At the hybrid DFT (HSE06) level, hexagonal TaRu<sub>7</sub> [P-6m2, no. 187] shows a mean atomic volume of 13.8 Å^3/atom.
According to MS0, rhombohedral GaAsTe<sub>2</sub> [R-3m, no. 166] has a reflectivity at 589 nm of 82.85 %, a n(589 nm) of 2.208, a k (589 nm) of 6.419, a n(193 nm) of 1.567 and a k (193 nm) of 1.678.
At the rSCAN level, K2LiTlI4 [P2/m] (remark: doubtful: it includes the strain energy of another functional's geometry) shows a formation enthalpy of -1.44 eV per atom.
At the DFT (r2SCAN) level, Zr2PdNi3In2 [P-4m2] shows an intrinsic resistivity at 300 K of 68.3 uOhm cm.
According to DFT (r2SCAN), rhombohedral AgHg<sub>2</sub>Ga [R3m, no. 160] has a formation enthalpy of 0.11 eV per atom.
At the mBEEF level, trigonal In<sub>2</sub>B<sub>4</sub>As<sub>3</sub>N<sub>3</sub> [P3m1, no. 156] shows a mean atomic volume of 12.5 Å^3/atom.
According to hybrid DFT (HSE06), tetragonal Rb<sub>2</sub>CrBr<sub>4</sub> [I4/mmm, no. 139] has a mean atomic volume of 35.4 Å^3/atom.
According to PET-OMAD-S (machine-learned potential), rhombohedral AuCNS [R3m, no. 160] has a lowest zone-center optical phonon frequency (negative if imaginary) of -64.20 cm⁻¹.